First-principles data

Task: estimate the DD-RSH-CAM result for an interstitial hydrogen atom in In7GaP8 in F-43m, cubic.
Answer: transition level (+/-) above Ev 1.33 eV and transition level (+/-) below Ec 0.13 eV

Task: estimate the r2SCAN+rVV10 result for ScPSe2S2 in P-1, triclinic.
Answer: E_hull 5 meV/atom, cohesion energy 4.20 eV per atom and ρ 3.44 g/cm³

Q: What does r2SCAN with HSE06 band edges give for sodalite-type Mg4P6N12S?
A: The p-type limit of EF − EV is 1.10 eV and the n-type pinning energy below the conduction band minimum is 1.55 eV.

In the lab, WO3 (P21/c) shows an electron affinity of 6.4 eV.
Q: What does r2SCAN meta-GGA give for the (010) surface of triclinic WO3 in P-1 (ending in 2 O over W2O4, from the bulk band edges)?
A: The EA is 6.03 eV.

Task: estimate the r2SCAN meta-GGA result for a (110)-oriented Nb5Ge surface in Cmmm, orthorhombic (terminated by a half-occupied layer of Ge over Nb).
Answer: γ_surf 2.19 J m⁻²

Q: What does r2SCAN meta-GGA give for CaCuO2 in Cmmm, orthorhombic?
A: The shortest Cu–O bond length is 1.93 Å and the shortest Ca–O bond length is 2.43 Å.

Q: What does r2SCAN with HSE06 band edges give for a germanium vacancy defect in Li2SrGeS4 in I-42m, tetragonal (remark: further charges may be stable)?
A: The transition level (2+/0) above Ev is 1.55 eV, the transition level (2+/0) below Ec is 1.69 eV, the transition level (0/2-) above Ev is 1.56 eV, the transition level (0/2-) below Ec is 1.69 eV, the transition level (2-/4-) above Ev is 2.89 eV and the transition level (2-/4-) below Ec is 0.36 eV.

Task: estimate the r2SCAN meta-GGA result for a (101)-oriented MgFeIr4Ga2 surface in P4/mmm, tetragonal (terminated by a half-occupied layer of MgFe over 2 Ir).
Answer: γ_surf 2.52 J m⁻²

Task: estimate the r2SCAN+U+rVV10 result for ferrous chloride in C2/m, monoclinic.
Answer: calculated smallest direct band-gap energy Eg,dir 2.64 eV

Q: What does HSE06 hybrid DFT give for an aluminum-for-zirconium substitution next to an oxygen vacancy defect in HZO in Pc, monoclinic (compositionally ordered alloy) (remark: the host may rearrange around Al_Zr(+1))?
A: The pair binding energy for Fermi level at the host's own trapped hole's level (> 0 is attractive) is 0.64 eV.

Q: What does r2SCAN with HSE06 band edges give for a magnesium-for-lanthanum substitution in lanthanum zirconate in C2/m, monoclinic (defect formation energy minimized over growth conditions)?
A: The charge-state +2 formation energy (EF at the VB maximum) is 1.56 eV, the charge-state 0 formation energy (EF at the VB maximum) is 2.90 eV and the charge-state -1 formation energy (EF at the VB maximum) is 4.16 eV.

Q: What does r2SCAN with HSE06 band edges give for interstitial H in SrGeTeO6 in P312?
A: The transition level (+/-) above Ev is 4.11 eV and the transition level (+/-) below Ec is 1.02 eV.